Computed values

* Zr2AuB2 (space group Cmmm), on the lattice of Ti2AuB2: r2SCAN+SOC calculated band gap E$_{g}$ 0.00 eV
* Au$_{2}$V (space group I4/mmm): r²SCAN (remark: not the ground state) density ρ 14.74 g cm⁻³, nearest-neighbor distance averaged over all atoms 2.782 Å, a 3.398 Å, c-axis lattice parameter 8.682 Å, average distance from the V site to its 10 nearest neighbors 2.813 Å
* IrCo$_{3}$Nb$_{4}$ (space group I4/mmm), -1.5% uniaxial strain along [110]: HSE average volume per atom 14.2 A^3/atom
* CuPtTiMg (space group F-43m): GGA-PBEsol density of states within about 0.2 eV of the Fermi energy 0.798 states/eV per atom, average v$_{F}$ 3.114 10⁵ m/s, G$_{VRH}$ 51.46 GPa, VRH-averaged elastic modulus E 137.9 GPa, c$_{11}$ 175.7 GPa, c$_{12}$ 128.2 GPa
* CuAg$_{2}$SbS$_{4}$ (space group I-42m): PET-OMAD-S (machine-learned potential) (remark: without LO-TO splitting) top zone-centre optical mode 309 1/cm
* NiTa (space group P4/nmm): SCAN average volume per atom 14.0 A^3/atom
* RuNb$_{3}$ (space group Fm-3m), at 10 GPa: SCAN density of states within about 0.2 eV of the Fermi energy 0.526 states/eV per atom, average v$_{F}$ 5.805 10⁵ m/s
* Cu$_{4}$LiNa$_{3}$S$_{4}$ (space group C2/m): HSE average distance d$_{avg}$ from Na to the 12 nearest atoms 3.009 Å, average distance d$_{avg}$ from Li to the 12 nearest atoms 2.917 Å
* NSe$_{2}$O (space group P-1), at 2 GPa: PET-OMat-S+D3(BJ) (machine-learned potential) (remark: without LO-TO splitting) top zone-centre optical mode 767 1/cm
* ScSb$_{2}$Se$_{2}$S$_{2}$Br (space group C2/m), +2% uniaxial strain along [010]: HSE06+D3(BJ) average volume per atom 23.4 A^3/atom
* GaSr$_{2}$Si (space group Amm2): HSE density of states within about 0.2 eV of the Fermi energy 0.296 states/eV per atom, average v$_{F}$ 4.481 10⁵ m/s
* K2Se2P2TeS (space group P1): GGA-PBEsol mean nearest-neighbor distance d$_{NN}$(Te) 2.441 Å